| compound | symmetry | system | functional | remark | substitution energy E_sub [eV] |
|---|---|---|---|---|---|
| cubic BaFeO3 | #221 | substitutional antimony impurity at the iron site, site fraction 1/7 | r2SCAN+rVV10 | doubtful: it includes the strain energy of another functional's geometry | -1.34 |